Relaxed structures from a DFT study of these cases:
- an O vacancy with 2 N in place of 2 O beside it near the interface of amorphous SiO2 on amorphous InGaZnO4
- an O vacancy near the interface of amorphous SiO2 on amorphous InGaZnO4

They can include metastable forms and reference structures, such as a clean host or a free molecule. Learned potentials proposed many of the starting structures, and made any amorphous part.

A periodic cell (Ga20In20N2O147Si35Zn20, charge -2), relaxed in r2SCAN:
244
Lattice="11 0 0 0 11 0 0 0 26.3236" pbc="T T T"
O 6.827 4.57 0.008
Si 9.292 10.107 0.107
O 4.698 10.339 0.118
O 7.601 10.017 0.184
O 9.76 0.579 0.416
O 6.691 1.915 0.393
O 1.517 7.501 0.523
Zn 8.809 2.159 0.619
O 4.59 3.762 0.577
Zn 0.466 5.788 0.572
O 2.067 2.549 0.717
Ga 6.246 0.187 0.774
O 2.037 10.477 0.824
In 5.371 5.83 0.998
O 9.584 6.044 1.027
O 6.68 7.461 1.139
O 9.985 9.057 1.157
Ga 0.839 8.754 1.938
Zn 2.95 3.912 1.988
In 8.66 7.572 1.969
O 9.017 3.307 2.138
In 1.821 1.053 2.209
O 1.039 4.78 2.21
O 6.023 10.835 2.541
Zn 4.536 9.432 2.65
O 4.218 5.446 2.718
Ga 10.637 3.676 2.887
O 2.585 8.49 2.85
O 5.934 2.9 3.159
O 10.846 7.549 3.166
O 0.636 10.293 3.177
O 3.455 10.955 3.334
O 0.407 2.085 3.382
O 3.074 2.543 3.406
Zn 7.81 2.65 3.471
O 8.108 8.627 3.659
Ga 5.516 4.563 3.805
Zn 3.562 7.041 3.765
O 6.978 5.702 3.863
Zn 0.741 5.969 3.88
Zn 7.436 10.397 3.888
In 5.001 1.24 4.023
O 8.499 0.988 4.21
O 5.013 8.322 4.228
Ga 2.18 9.894 4.172
O 10.284 4.657 4.487
In 10.548 0.629 4.684
Zn 6.708 7.491 4.696
In 9.844 8.226 4.912
O 2.314 6.189 5
Ga 2.405 2.197 5.11
O 1.63 0.521 5.41
In 8.359 5.137 5.439
O 6.264 10.976 5.395
O 7.259 3.335 5.538
O 4.709 4.617 5.464
O 2.505 9.027 5.729
O 4.076 1.795 5.846
O 9.964 9.993 5.916
O 8.309 7.191 5.952
Zn 5.096 9.399 5.958
O 1.786 3.575 6.217
O 10.127 1.965 6.254
Zn 10.816 3.744 6.303
Ga 3.078 4.95 6.298
O 0.08 7.077 6.279
In 7.897 1.429 6.355
Ga 1.866 7.502 6.531
Ga 5.654 3.644 6.751
O 5.992 7.876 6.886
O 9.426 4.84 7.3
In 2.063 10.494 7.291
O 3.132 6.432 7.437
O 4.248 10.198 7.537
Ga 4.503 1.035 7.577
O 6.002 2.017 7.574
Ga 7.573 8.222 7.73
O 6.538 4.967 7.766
Zn 10.267 9.491 7.789
O 3.894 3.938 7.889
Ga 10.168 6.53 7.857
Zn 5.208 6.536 8.084
O 1.536 8.56 8.22
O 2.803 1.245 8.318
Zn 10.306 1.562 8.264
N 8.416 1.992 8.402
O 0.349 10.947 8.39
Ga 2.372 3.009 8.521
Ga 7.975 3.926 8.602
N 9.235 8.034 8.567
O 0.552 3.092 8.796
O 0.554 5.875 8.905
O 7 9.456 9.112
Ga 6.948 1.409 9.547
In 2.342 6.924 9.469
O 4.381 7.653 9.505
In 4.923 9.615 9.607
O 5.184 0.703 9.746
Zn 4.888 4.036 9.786
Ga 10.829 4.402 9.876
O 9.003 4.825 9.938
O 6.668 3.327 9.988
Zn 1.044 9.664 10.031
O 3.183 3.024 10.287
O 6.538 6.467 10.523
In 8.583 9.04 10.524
O 3.691 5.529 10.573
O 2.94 10.079 10.693
O 10.321 10.247 10.719
In 3.257 1.085 10.922
O 7.883 0.842 11.095
O 1.467 7.985 11.136
Ga 8.046 5.81 11.243
Ga 4.93 6.755 11.317
O 9.973 2.661 11.379
O 0.736 4.912 11.404
Ga 10.515 0.873 11.595
Zn 2.614 4.276 11.628
O 9.215 7.177 11.658
In 7.883 2.826 11.844
O 1.303 1.37 11.887
O 4.796 8.496 12.045
O 5.779 2.527 12.386
In 0.286 6.824 12.408
O 7.571 9.283 12.415
O 7.63 4.724 12.667
In 2.784 8.951 12.701
Zn 10.975 3.73 12.758
Zn 7.959 0.172 12.983
O 3.713 1.02 13.027
O 4.639 5.776 13.127
O 9.973 0.013 13.249
Zn 8.588 7.945 13.446
Ga 5.857 9.183 13.442
Si 5.216 1.484 13.531
O 2.513 4.256 13.521
O 2.257 6.951 13.473
O 6.066 0.073 13.579
O 10.349 5.409 13.655
O 10.483 8.372 13.671
O 1.404 10.2 13.835
In 1.821 1.426 13.949
O 8.298 2.027 13.889
In 5.945 4.188 13.918
Si 3.182 5.684 13.941
Si 10.819 9.891 14.082
O 10.954 2.507 14.21
O 6.837 7.898 14.463
O 4.154 9.226 14.497
O 5.225 2.429 14.821
Si 9.48 2.445 14.915
Si 9.812 5.365 15.171
O 8.747 6.58 15.413
O 9.125 3.94 15.472
O 6.371 5.374 15.488
O 3.475 5.732 15.542
Si 7.112 6.755 15.614
O 10.309 10.027 15.626
O 2.227 1.869 15.86
O 0.09 5.574 16.132
Si 4.133 9.661 16.067
O 9.643 1.502 16.221
O 5.39 10.649 16.279
O 2.793 10.413 16.572
O 7.893 10.662 16.649
Si 9.478 10.959 16.647
O 4.429 3.747 17.041
Si 3.651 5.145 17.035
Si 2.541 0.943 17.108
O 6.782 7.361 17.086
O 4.359 8.421 17.067
Si 6.506 0.193 17.288
O 6.364 1.803 17.431
Si 0.613 5.455 17.633
O 2.158 4.979 17.678
Si 4.992 2.535 17.92
Si 5.375 7.471 17.881
O 3.833 1.41 17.987
O 4.546 6.095 18.011
O 10.043 10.687 18.136
O 1.328 0.966 18.18
O 0.498 6.947 18.275
O 10.655 4.459 18.487
O 6.352 10.583 18.786
Si 10.994 0.666 19.001
O 10.113 1.995 19.28
O 5.787 8.072 19.342
O 5.331 3.104 19.412
O 2.528 8.044 19.599
Si 1.067 7.347 19.716
Si 10.375 3.503 19.757
Si 5.812 9.597 19.928
O 4.265 9.89 20.335
O 0.378 -0.001 20.415
O 3.125 4.106 20.438
O 0.09 8.383 20.483
O 9.115 4.033 20.648
O 1.219 6.003 20.591
O 0.678 3.459 20.709
Si 4.697 3.858 20.67
O 5.34 5.33 20.909
Si 3.272 8.742 20.866
Si 1.748 4.578 21.111
Si 0.579 9.693 21.322
O 6.648 9.786 21.289
O 4.006 7.576 21.724
O 2.128 9.466 21.748
O 4.902 2.984 22.016
Si 5.019 6.375 22.101
Si 8.787 3.962 22.234
O 7.483 3.053 22.507
O 6.44 7.007 22.478
O 1.901 4.734 22.701
O 10.766 9.863 22.683
O 8.867 8.07 22.831
Si 6.699 10.379 22.814
O 6.025 0.847 22.902
O 8.522 5.441 22.871
Si 6.06 2.448 23.006
O 10.105 3.422 22.993
O 8.284 10.632 23.097
Si 7.854 6.88 23.214
O 4.365 5.532 23.346
Si 9.389 9.504 23.407
Si 2.9 5.072 23.915
O 6.048 9.388 23.885
O 5.735 2.926 24.518
Si 10.523 3.448 24.566
O 2.356 6.378 24.718
O 0.699 2.358 24.779
O 2.928 3.707 24.794
O 7.62 6.894 24.823
O 9.663 9.454 24.986
O 2.949 0.944 25.136
O 2.803 9.114 25.103
O 10.877 4.934 25.154
O 9.095 3.176 25.325
Si 2.191 2.385 25.434
In 8.679 5.26 25.73
Si 2.731 7.599 25.734
In 6.199 8.446 25.671
Si 3.108 10.505 25.932
Si 5.897 3.235 26.106
O 4.282 7.305 26.213

A periodic cell (Ga20In20N2O147Si35Zn20, charge -1, net moment 1 μB), relaxed in r2SCAN:
244
Lattice="11 0 0 0 11 0 0 0 26.3236" pbc="T T T"
O 6.841 4.564 0.024
Si 9.293 10.114 0.111
O 7.6 10.007 0.2
O 4.682 10.318 0.177
O 9.747 0.583 0.45
O 6.68 1.911 0.405
O 1.525 7.491 0.543
Zn 8.802 2.168 0.625
O 4.597 3.778 0.585
Zn 0.461 5.786 0.572
O 2.082 2.544 0.73
Ga 6.247 0.182 0.782
O 2.015 10.459 0.843
In 5.382 5.824 0.993
O 9.574 6.047 1.018
O 6.674 7.463 1.151
O 9.997 9.06 1.154
In 8.665 7.585 1.947
Ga 0.853 8.766 1.93
Zn 2.957 3.91 1.991
In 1.818 1.055 2.216
O 9.015 3.31 2.15
O 1.038 4.777 2.214
Zn 4.532 9.443 2.639
O 6.03 10.84 2.554
O 4.237 5.454 2.72
Ga 10.638 3.675 2.892
O 2.603 8.496 2.853
O 5.932 2.89 3.164
O 10.856 7.553 3.165
O 0.638 10.287 3.193
O 3.456 10.963 3.337
O 0.4 2.08 3.381
O 3.071 2.549 3.418
Zn 7.811 2.65 3.476
O 8.119 8.627 3.643
Ga 5.52 4.556 3.807
Zn 3.574 7.046 3.769
O 6.979 5.697 3.861
Zn 0.746 5.97 3.876
Zn 7.445 10.394 3.889
In 5.005 1.234 4.035
O 8.499 0.987 4.221
O 5.026 8.331 4.226
Ga 2.187 9.896 4.176
O 10.283 4.662 4.487
In 10.553 0.626 4.689
Zn 6.717 7.493 4.684
In 9.852 8.224 4.903
O 2.32 6.191 4.993
Ga 2.419 2.193 5.123
O 1.635 0.521 5.415
In 8.357 5.137 5.438
O 6.275 10.967 5.399
O 7.263 3.34 5.523
O 4.707 4.614 5.46
O 2.518 9.025 5.729
O 4.085 1.783 5.857
O 8.314 7.187 5.926
O 9.957 9.988 5.911
Zn 5.102 9.396 5.967
O 10.13 1.969 6.248
O 1.792 3.579 6.215
Zn 10.823 3.747 6.306
Ga 3.08 4.955 6.297
O 0.083 7.078 6.273
In 7.903 1.443 6.351
Ga 1.868 7.504 6.53
Ga 5.646 3.648 6.753
O 6.005 7.874 6.891
O 9.428 4.841 7.286
In 2.083 10.494 7.294
O 3.132 6.434 7.433
O 4.257 10.195 7.542
Ga 4.523 1.032 7.61
O 6.018 2.021 7.554
O 6.549 4.975 7.743
Ga 7.571 8.217 7.751
Zn 10.292 9.478 7.785
O 3.903 3.942 7.886
Ga 10.173 6.524 7.858
Zn 5.218 6.537 8.106
O 1.524 8.561 8.209
O 2.809 1.251 8.317
Zn 10.316 1.561 8.259
N 8.426 1.994 8.396
O 0.358 10.948 8.37
Ga 2.377 3.015 8.518
Ga 7.976 3.93 8.593
N 9.24 8.034 8.557
O 0.556 3.096 8.786
O 0.554 5.863 8.9
O 7 9.448 9.126
In 2.332 6.926 9.467
O 4.368 7.66 9.497
Ga 6.961 1.417 9.55
In 4.924 9.615 9.633
O 5.193 0.711 9.717
Zn 4.891 4.039 9.806
Ga 10.82 4.385 9.89
O 8.999 4.848 9.912
O 6.671 3.332 9.973
Zn 1.046 9.679 10.036
O 3.184 3.032 10.282
O 6.511 6.447 10.492
In 8.593 9.058 10.532
O 3.683 5.535 10.561
O 2.943 10.092 10.682
O 10.319 10.275 10.693
In 3.243 1.096 10.922
O 7.898 0.86 11.092
O 1.464 8 11.127
Ga 8.034 5.825 11.221
Ga 4.92 6.756 11.321
O 9.979 2.7 11.354
O 0.734 4.93 11.399
Ga 10.507 0.9 11.585
Zn 2.609 4.286 11.624
O 9.201 7.192 11.64
In 7.884 2.843 11.848
O 1.296 1.385 11.877
O 4.796 8.511 12.028
O 5.774 2.54 12.365
In 0.28 6.841 12.404
O 7.569 9.296 12.408
O 7.619 4.745 12.648
In 2.782 8.96 12.71
Zn 10.985 3.757 12.771
Zn 7.955 0.183 12.988
O 3.707 1.035 13.015
O 4.628 5.785 13.114
O 9.967 0.03 13.227
Zn 8.579 7.95 13.448
Ga 5.851 9.198 13.44
Si 5.211 1.499 13.515
O 2.498 4.268 13.512
O 2.252 6.963 13.462
O 6.059 0.088 13.559
O 10.473 8.393 13.648
O 10.345 5.432 13.653
O 1.395 10.215 13.817
In 1.815 1.437 13.948
O 8.293 2.043 13.875
In 5.943 4.202 13.918
Si 3.172 5.694 13.937
Si 10.809 9.909 14.069
O 10.943 2.515 14.197
O 6.824 7.911 14.451
O 4.147 9.242 14.486
O 5.223 2.444 14.805
Si 9.471 2.46 14.91
Si 9.804 5.385 15.17
O 8.736 6.603 15.398
O 9.114 3.958 15.455
O 6.365 5.391 15.48
O 3.47 5.737 15.533
Si 7.1 6.775 15.611
O 10.294 10.047 15.608
O 2.227 1.893 15.851
O 0.074 5.587 16.139
Si 4.123 9.676 16.062
O 9.63 1.516 16.212
O 5.387 10.655 16.272
O 2.784 10.435 16.554
O 7.886 10.672 16.649
Si 9.469 10.973 16.642
O 4.428 3.756 17.034
Si 3.643 5.151 17.03
Si 2.534 0.963 17.1
O 6.766 7.381 17.077
O 4.34 8.431 17.057
Si 6.498 0.201 17.29
O 6.356 1.811 17.428
Si 0.605 5.459 17.639
O 2.149 4.98 17.668
Si 4.986 2.546 17.92
Si 5.358 7.485 17.876
O 3.825 1.422 17.982
O 4.535 6.106 18.003
O 10.042 10.699 18.126
O 1.315 0.992 18.164
O 0.496 6.948 18.285
O 10.65 4.461 18.493
O 6.339 10.592 18.789
Si 10.99 0.678 18.996
O 10.102 2.001 19.29
O 5.769 8.083 19.337
O 5.323 3.115 19.412
O 2.523 8.04 19.615
Si 1.06 7.348 19.729
Si 10.37 3.508 19.766
Si 5.796 9.606 19.93
O 4.25 9.9 20.34
O 0.388 0.002 20.402
O 3.12 4.115 20.447
O 0.081 8.387 20.491
O 1.207 6.006 20.61
O 0.674 3.46 20.717
Si 4.693 3.867 20.672
O 9.117 4.047 20.666
O 5.335 5.34 20.913
Si 3.264 8.747 20.877
Si 1.742 4.58 21.12
Si 0.573 9.701 21.319
O 6.626 9.784 21.299
O 4.008 7.589 21.741
O 2.118 9.467 21.761
O 4.905 2.997 22.02
Si 5.015 6.382 22.106
Si 8.79 3.959 22.249
O 7.488 3.048 22.521
O 6.441 7.006 22.49
O 1.899 4.729 22.715
O 10.749 9.885 22.674
O 8.87 8.068 22.848
Si 6.677 10.38 22.821
O 6.01 0.851 22.914
O 8.522 5.431 22.922
Si 6.058 2.451 23.008
O 10.11 3.416 23.005
O 8.261 10.627 23.112
Si 7.853 6.882 23.225
O 4.365 5.537 23.356
Si 9.383 9.513 23.407
Si 2.905 5.06 23.921
O 6.021 9.4 23.904
O 5.737 2.932 24.526
Si 10.528 3.437 24.575
O 0.701 2.347 24.803
O 2.937 3.691 24.799
O 2.36 6.353 24.75
O 7.612 6.904 24.838
O 9.665 9.474 24.988
O 2.804 9.1 25.124
O 2.953 0.927 25.166
O 10.877 4.924 25.168
O 9.096 3.171 25.333
Si 2.198 2.375 25.444
In 8.684 5.259 25.707
Si 2.735 7.583 25.748
In 6.201 8.44 25.671
Si 3.1 10.488 25.955
Si 5.901 3.237 26.109
O 4.29 7.299 26.228

A periodic cell (Ga20In20N2O147Si35Zn20), relaxed in r2SCAN:
244
Lattice="11 0 0 0 11 0 0 0 26.3236" pbc="T T T"
O 6.875 4.543 0.023
Si 9.327 10.137 0.088
O 7.632 9.996 0.229
O 4.687 10.284 0.237
O 6.678 1.894 0.415
O 9.764 0.603 0.452
Zn 0.504 5.759 0.519
Zn 8.801 2.176 0.625
O 4.623 3.79 0.597
O 1.582 7.462 0.569
O 2.117 2.511 0.729
Ga 6.263 0.164 0.803
O 9.612 6.031 0.947
O 2.015 10.419 0.869
In 5.439 5.806 0.999
O 10.079 9.085 1.104
O 6.714 7.458 1.175
In 8.757 7.608 1.826
Ga 0.929 8.793 1.894
Zn 2.985 3.894 1.979
O 9.004 3.326 2.14
In 1.82 1.056 2.229
O 1.057 4.75 2.173
Zn 4.516 9.458 2.645
O 6.035 10.814 2.576
O 4.282 5.462 2.726
Ga 10.643 3.665 2.859
O 2.665 8.509 2.867
O 10.901 7.541 3.107
O 5.913 2.843 3.176
O 0.644 10.252 3.225
O 0.357 2.049 3.341
O 3.041 2.568 3.436
O 3.454 10.984 3.351
Zn 7.815 2.672 3.476
O 8.202 8.657 3.518
Ga 5.528 4.514 3.814
O 7.015 5.635 3.789
Zn 0.786 5.95 3.814
Zn 3.597 7.041 3.794
Zn 7.483 10.398 3.877
In 5.027 1.196 4.093
O 8.499 1 4.217
Ga 2.199 9.912 4.205
Zn 6.761 7.487 4.321
O 5.062 8.331 4.266
O 10.315 4.674 4.439
In 10.544 0.639 4.712
In 9.924 8.266 4.808
O 2.314 6.195 4.973
Ga 2.44 2.187 5.147
O 1.608 0.529 5.425
In 8.399 5.128 5.402
O 6.327 10.92 5.409
O 7.297 3.37 5.461
O 4.711 4.646 5.458
O 8.248 7.234 5.737
O 2.533 9.033 5.745
O 4.064 1.706 5.875
O 9.886 9.977 5.902
Zn 5.187 9.352 6.048
O 10.096 2.004 6.243
O 1.822 3.578 6.244
In 7.883 1.473 6.343
Zn 10.86 3.764 6.305
Ga 3.088 4.996 6.321
O 0.035 7.145 6.27
Ga 1.827 7.527 6.53
Ga 5.643 3.746 6.784
O 9.495 4.884 7.192
O 6.045 7.984 7.205
In 2.141 10.519 7.315
O 6.051 2.101 7.434
O 2.99 6.437 7.446
Ga 7.792 8.039 7.395
O 4.298 10.236 7.558
Ga 4.59 1.086 7.706
O 6.676 4.999 7.723
Zn 10.363 9.456 7.788
O 3.93 3.962 7.895
Ga 10.225 6.482 7.906
Zn 10.324 1.562 8.234
O 1.487 8.594 8.214
O 2.835 1.281 8.344
O 0.378 10.972 8.322
N 8.406 1.878 8.442
Ga 2.364 3.048 8.48
Zn 5.645 6.553 8.54
N 9.227 8.026 8.518
O 0.539 3.107 8.747
Ga 7.896 3.791 8.678
O 0.56 5.848 8.969
O 7.104 9.927 9.334
In 2.36 6.929 9.456
O 4.373 7.701 9.534
Ga 7.186 0.854 9.58
In 4.943 9.652 9.636
O 5.232 0.787 9.68
O 8.993 4.891 9.802
Zn 4.859 3.929 9.902
Ga 10.788 4.315 9.946
O 6.668 3.471 10.044
Zn 1.05 9.678 10.057
O 3.109 3.061 10.281
O 6.518 6.575 10.453
O 3.721 5.542 10.576
In 8.597 9.011 10.552
O 10.304 10.255 10.641
O 2.952 10.107 10.655
In 3.131 1.117 10.896
Ga 8.024 5.804 11.149
O 1.485 8 11.125
O 8.107 0.872 11.213
O 9.955 2.803 11.28
O 0.725 4.938 11.422
Ga 4.905 6.776 11.382
Ga 10.358 0.915 11.531
Zn 2.597 4.332 11.641
O 9.185 7.174 11.606
O 1.189 1.355 11.838
In 7.804 2.864 11.807
O 4.794 8.535 12.044
O 5.722 2.553 12.34
In 0.285 6.848 12.4
O 7.573 9.296 12.447
O 7.576 4.786 12.605
In 2.782 8.974 12.726
Zn 10.935 3.784 12.779
O 3.648 1.054 12.975
Zn 7.945 0.182 13.101
O 4.644 5.823 13.131
O 9.952 0.04 13.218
O 6.015 0.104 13.519
Si 5.154 1.51 13.485
O 2.522 4.295 13.523
O 2.255 6.981 13.467
Zn 8.558 7.914 13.457
Ga 5.844 9.205 13.463
O 10.45 8.396 13.614
O 10.319 5.463 13.656
O 1.375 10.207 13.806
In 1.744 1.419 13.914
O 8.258 2.087 13.863
In 5.937 4.199 13.932
Si 3.18 5.721 13.954
Si 10.786 9.909 14.052
O 10.906 2.532 14.18
O 6.793 7.898 14.46
O 4.134 9.251 14.494
O 5.188 2.444 14.782
Si 9.438 2.484 14.906
Si 9.793 5.406 15.18
O 8.725 6.626 15.402
O 9.097 3.98 15.458
O 6.377 5.375 15.49
O 3.48 5.769 15.545
Si 7.085 6.774 15.625
O 10.268 10.046 15.589
O 2.216 1.881 15.801
O 0.066 5.596 16.142
Si 4.106 9.68 16.075
O 9.601 1.519 16.189
O 5.376 10.653 16.272
O 2.764 10.437 16.559
O 7.871 10.671 16.645
Si 9.454 10.976 16.632
O 4.435 3.769 17.019
Si 3.639 5.157 17.036
Si 2.514 0.978 17.072
O 6.748 7.377 17.089
O 4.326 8.434 17.068
Si 6.485 0.2 17.294
O 6.344 1.811 17.421
Si 0.602 5.454 17.642
O 2.143 4.964 17.659
Si 4.975 2.551 17.909
Si 5.341 7.487 17.889
O 3.804 1.439 17.955
O 4.519 6.108 18.021
O 1.289 1.037 18.128
O 10.037 10.712 18.112
O 0.505 6.939 18.295
O 10.645 4.458 18.495
O 6.328 10.596 18.796
Si 10.986 0.692 18.981
O 10.088 2.002 19.308
O 5.757 8.085 19.348
O 5.307 3.112 19.405
O 2.529 8.022 19.634
Si 1.06 7.341 19.74
Si 10.367 3.511 19.773
Si 5.782 9.609 19.935
O 0.42 0.002 20.37
O 4.239 9.901 20.35
O 3.119 4.131 20.455
O 0.079 8.391 20.484
O 1.192 6.008 20.639
O 0.674 3.459 20.721
Si 4.691 3.871 20.667
O 9.121 4.066 20.682
O 5.342 5.34 20.912
Si 3.264 8.741 20.891
Si 1.737 4.58 21.13
Si 0.578 9.708 21.3
O 6.607 9.775 21.312
O 4.018 7.592 21.764
O 2.112 9.457 21.773
O 4.907 3.002 22.02
Si 5.021 6.376 22.108
Si 8.798 3.948 22.26
O 7.49 3.046 22.53
O 6.453 6.988 22.504
O 10.736 9.911 22.644
O 1.904 4.712 22.73
Si 6.664 10.38 22.826
O 5.996 0.849 22.921
O 8.879 8.063 22.851
Si 6.056 2.45 23.005
O 10.12 3.382 22.999
O 8.539 5.411 22.987
O 8.248 10.627 23.106
Si 7.864 6.879 23.234
O 4.377 5.522 23.359
Si 9.381 9.524 23.382
Si 2.927 5.022 23.924
O 6.019 9.409 23.932
O 5.743 2.925 24.531
Si 10.553 3.393 24.562
O 0.722 2.302 24.803
O 2.964 3.643 24.794
O 2.395 6.298 24.797
O 7.626 6.915 24.853
O 9.672 9.499 24.965
O 10.912 4.882 25.146
O 2.836 9.063 25.148
O 2.97 0.88 25.189
O 9.117 3.144 25.322
Si 2.219 2.336 25.441
In 8.709 5.229 25.642
In 6.229 8.43 25.677
Si 2.783 7.544 25.764
Si 3.114 10.449 25.981
Si 5.915 3.226 26.108
O 4.343 7.277 26.239

A periodic cell (Ga20In20N2O147Si35Zn20), relaxed in r2SCAN:
244
Lattice="11 0 0 0 11 0 0 0 26.3236" pbc="T T T"
O 6.896 4.53 0.04
Si 9.339 10.097 0.11
O 7.643 9.981 0.226
O 4.71 10.264 0.226
O 6.702 1.878 0.409
O 9.791 0.56 0.477
Zn 0.512 5.739 0.52
Zn 8.833 2.14 0.594
O 4.644 3.773 0.602
O 1.579 7.445 0.581
O 2.145 2.467 0.735
Ga 6.279 0.148 0.804
O 2.048 10.386 0.867
In 5.461 5.797 1.022
O 9.621 6.014 0.959
O 10.063 9.039 1.14
O 6.716 7.458 1.169
In 8.734 7.56 1.873
Ga 0.913 8.735 1.933
Zn 3.023 3.853 1.973
O 9.075 3.28 2.124
In 1.861 0.995 2.225
O 1.103 4.715 2.154
Zn 4.538 9.423 2.649
O 6.051 10.804 2.578
O 4.288 5.43 2.736
Ga 10.726 3.588 2.831
O 2.655 8.458 2.893
O 5.939 2.808 3.148
O 10.894 7.49 3.156
O 0.666 10.21 3.227
O 0.429 1.989 3.365
Zn 7.831 2.579 3.383
O 3.467 10.934 3.372
O 3.087 2.534 3.455
O 8.176 8.587 3.58
O 7.055 5.587 3.675
Ga 5.572 4.483 3.783
Zn 0.836 5.912 3.799
Zn 3.626 7.017 3.818
Zn 7.514 10.357 3.866
In 5.03 1.187 4.08
O 8.534 0.963 4.171
O 5.082 8.324 4.245
Ga 2.211 9.856 4.228
O 10.449 4.566 4.431
Zn 6.741 7.391 4.411
In 10.556 0.564 4.7
In 9.88 8.167 4.875
O 2.341 6.142 5.002
Ga 2.442 2.103 5.146
In 8.543 4.972 5.235
O 7.318 3.339 5.428
O 6.378 10.972 5.398
O 1.607 0.46 5.454
O 4.799 4.691 5.453
O 8.289 6.976 5.692
O 2.522 8.974 5.775
O 4.064 1.632 5.875
O 9.844 9.926 5.876
Zn 5.312 9.445 6.046
O 10.1 1.92 6.243
In 7.883 1.454 6.335
O 1.873 3.508 6.285
Ga 3.138 4.928 6.279
O 0.039 7.053 6.305
Zn 10.91 3.655 6.383
Ga 1.8 7.488 6.569
Ga 5.788 3.855 6.783
O 6.059 7.826 6.872
O 9.526 4.768 7.183
O 6.058 2.178 7.41
O 3.049 6.396 7.447
In 2.138 10.444 7.36
Ga 7.61 7.087 7.471
O 6.906 5.166 7.624
O 4.337 10.228 7.58
Ga 4.603 1.112 7.707
Zn 10.056 9.372 7.766
O 3.989 3.972 7.861
Ga 10.252 6.376 7.955
Zn 4.785 7.056 7.953
Zn 10.324 1.457 8.236
O 2.812 1.262 8.338
O 1.537 8.491 8.25
O 0.285 10.793 8.279
N 8.414 1.874 8.448
Ga 2.373 3.053 8.419
N 9.056 7.803 8.467
Ga 8.025 3.837 8.639
O 0.536 3.022 8.736
O 0.656 5.72 8.917
O 7.019 9.954 9.421
Ga 7.202 0.84 9.578
O 5.241 0.895 9.65
In 2.276 6.916 9.575
O 4.265 7.83 9.576
O 9.078 4.954 9.783
In 4.899 9.771 9.798
Zn 4.88 3.963 9.852
O 6.733 3.704 10.002
Ga 10.819 4.224 9.985
Zn 0.914 9.659 10.032
O 3.091 3.122 10.23
In 8.434 8.837 10.513
O 3.776 5.597 10.557
O 6.657 6.876 10.57
O 2.858 10.164 10.648
O 10.141 10.197 10.594
In 2.97 1.18 10.854
Ga 8.02 5.809 11.134
O 8.108 0.93 11.226
O 1.406 8.042 11.157
O 9.935 2.838 11.25
Ga 4.973 6.86 11.316
O 0.755 4.944 11.428
Ga 10.231 0.87 11.494
Zn 2.653 4.385 11.636
O 9.21 7.152 11.656
O 1.07 1.334 11.813
In 7.769 2.909 11.785
O 4.758 8.633 12.003
O 5.678 2.615 12.255
In 0.258 6.853 12.449
O 7.538 9.322 12.472
O 7.573 4.809 12.607
In 2.745 9.015 12.718
Zn 10.923 3.783 12.769
O 3.575 1.147 12.912
Zn 7.898 0.203 13.106
O 4.66 5.925 13.111
O 9.91 0.032 13.215
O 5.941 0.161 13.439
Si 5.098 1.577 13.403
O 2.58 4.351 13.51
O 2.245 7.029 13.465
Zn 8.53 7.936 13.462
Ga 5.819 9.243 13.454
O 10.325 5.441 13.676
O 10.428 8.397 13.666
O 8.232 2.104 13.85
O 1.341 10.225 13.809
In 1.683 1.412 13.901
In 5.906 4.262 13.899
Si 3.205 5.789 13.94
Si 10.751 9.918 14.063
O 10.875 2.543 14.182
O 6.755 7.935 14.478
O 4.112 9.28 14.481
O 5.159 2.499 14.708
Si 9.402 2.499 14.904
Si 9.768 5.414 15.188
O 8.699 6.639 15.378
O 9.066 3.992 15.466
O 6.354 5.399 15.484
O 3.489 5.824 15.536
Si 7.062 6.798 15.622
O 10.26 10.08 15.604
O 2.192 1.88 15.78
Si 4.098 9.698 16.066
O 9.564 1.54 16.193
O 0.028 5.621 16.163
O 5.368 10.676 16.251
O 2.757 10.448 16.561
Si 9.434 10.998 16.644
O 7.854 10.679 16.657
O 4.432 3.796 16.997
Si 3.639 5.186 17.019
Si 2.498 0.992 17.06
O 6.749 7.383 17.099
O 4.332 8.454 17.057
Si 6.466 0.219 17.288
O 6.327 1.83 17.398
O 2.14 4.98 17.632
Si 0.599 5.467 17.646
O 3.788 1.469 17.935
Si 4.963 2.576 17.89
Si 5.338 7.505 17.89
O 4.508 6.13 18.021
O 1.277 1.048 18.122
O 10.019 10.731 18.122
O 0.514 6.945 18.314
O 10.657 4.462 18.505
O 6.292 10.624 18.793
Si 10.984 0.698 18.988
O 10.089 2.008 19.324
O 5.748 8.107 19.349
O 5.302 3.13 19.388
O 2.538 8.029 19.656
Si 10.375 3.518 19.782
Si 1.07 7.343 19.76
Si 5.778 9.628 19.941
O 4.24 9.913 20.385
O 0.429 10.999 20.369
O 3.122 4.125 20.464
O 0.084 8.39 20.503
O 0.68 3.46 20.731
Si 4.697 3.873 20.664
O 9.13 4.077 20.689
O 1.206 6.01 20.658
O 5.339 5.346 20.913
Si 3.268 8.747 20.917
Si 1.745 4.577 21.144
Si 0.58 9.712 21.312
O 6.625 9.791 21.308
O 4.025 7.595 21.785
O 2.111 9.46 21.794
O 4.93 2.998 22.011
Si 5.026 6.374 22.117
Si 8.812 3.944 22.266
O 7.51 3.034 22.531
O 6.464 6.978 22.506
O 1.914 4.698 22.744
O 10.731 9.922 22.651
Si 6.667 10.372 22.833
O 6.005 0.845 22.934
O 8.89 8.053 22.861
Si 6.072 2.446 23.005
O 10.138 3.375 22.997
O 8.55 5.4 23.003
O 8.247 10.61 23.145
Si 7.873 6.87 23.242
O 4.385 5.514 23.368
Si 9.39 9.511 23.402
Si 2.94 5.003 23.937
O 6.008 9.392 23.924
O 5.763 2.929 24.53
Si 10.568 3.384 24.56
O 0.733 2.291 24.813
O 2.981 3.619 24.799
O 2.404 6.269 24.822
O 7.629 6.904 24.859
O 9.697 9.468 24.983
O 10.919 4.872 25.148
O 2.851 9.033 25.147
O 2.981 0.853 25.177
O 9.128 3.131 25.312
Si 2.235 2.308 25.443
In 8.722 5.222 25.646
In 6.226 8.421 25.675
Si 2.789 7.522 25.782
Si 3.133 10.422 25.972
Si 5.937 3.216 26.111
O 4.346 7.258 26.264
